Simulation summary

Task: estimate the GGA-PBEsol result for a (100) slab of SrCo<sub>2</sub>Ga<sub>2</sub> [No. 129] (8.3 Å film).
Answer: mean nearest-neighbour distance 2.447 Å, distance between the top and bottom atomic planes of the slab 7.374 Å and minimum distance between any two atoms 2.252 Å

Task: estimate the vdW-DF3-opt2 result for a (100) slab of RbBaBr<sub>3</sub> [No. 59] (7.3 Å film).
Answer: IP 5.60 eV

Q: What does r²SCAN give for Si replacing Al in Y<sub>2</sub>Cu<sub>3</sub>Zn<sub>4</sub>Al [No. 115] (1 in 4)?
A: The substitution energy E<sub>sub</sub> is -0.03 eV.

Q: What does GGA-PBEsol give for a (001) film of SrPd5Bi2 (about 12 Å thick (on the ordered crystal's own axes), with Pb for the outermost Bi)?
A: The mean nearest-neighbour distance is 2.753 Å, the distance between the outermost atomic planes is 11.15 Å and the distance from a substituent to the closest unsubstituted atom of the slab is 2.706 Å.

Q: What does N12 give for a (110) slab of Cu<sub>4</sub>As [No. 87] (12.3 Å film)?
A: The electronic density of states near the Fermi level (within about 0.2 eV) is 0.262 states/eV per atom.

Q: What does rMS-RPBEl give for Pd substituting for Rh (site 1 of 2) in RhAl2 [P-62m] (11.1% Pd)?
A: The electronic density of states near the Fermi level (within about 0.4 eV) is 0.284 states/eV per atom.

Task: estimate the r2SCAN+D3(BJ) result for P replacing S in MgAg<sub>2</sub>GeS<sub>4</sub> [No. 82] (1 in 16).
Answer: net μ<sub>spin</sub> per cell 1 μB and largest on-site spin moment 0.307 μB

Task: estimate the r2SCAN+SOC result for a (10-10) slab of ZrRhGa [No. 189] (12.5 Å film).
Answer: electronic density of states near the Fermi level (within about 0.2 eV) 0.591 states/eV per atom

Task: estimate the r2SCAN+rVV10 result for Cr replacing Si in Mg<sub>2</sub>SiO<sub>4</sub> (magnesium orthosilicate) [No. 36] (1 in 6).
Answer: net μ<sub>spin</sub> per cell 2 μB and largest on-site spin moment 1.775 μB

Task: estimate the BLYP result for Y<sub>2</sub>IrGa<sub>3</sub> [No. 194].
Answer: electronic density of states near the Fermi level (within about 0.4 eV) 0.549 states/eV per atom

Task: estimate the r²SCAN result for Zr<sub>2</sub>CoS<sub>4</sub> [No. 8].
Answer: lattice constant a 13.22 Å, lattice constant b 3.663 Å, lattice constant c 6.322 Å and β angle of the conventional unit cell 117.9 deg

Task: estimate the r²SCAN result for HfFe4Ge2 [P42/mnm].
Answer: total magnetic moment per atom 1.38 μB per atom